•Si≡C3 defect near the SiO2/4H-SiC(11-20) interface, 0.8 Å into the 4H-SiC from interface 1, total charge +1, reaction: Si-H + H on an anion → bare Si + H2
functional: r2SCAN
remark: one path at one site in one model; the H2 is bound to the site; the same calculation in HSE06 missed its lab check
energy of the initial state relative to the neutral dangling bond alone, H2 in the gas and a hole at the valence edge of 4H-SiC: -2.14 eV
energy of the transition state relative to the neutral dangling bond alone, H2 in the gas and a hole at the valence edge of 4H-SiC: -1.29 eV
energy of the final state relative to the neutral dangling bond alone, H2 in the gas and a hole at the valence edge of 4H-SiC: -1.35 eV